Q: What does TPSS give for monoclinic Si3GeC2 (P21, No. 4) (remark: doubtful: it includes the strain energy of another functional's geometry)?
A: The formation energy referenced to the Cmc21 phases of SiGe and SiC is -85.29 meV per atom.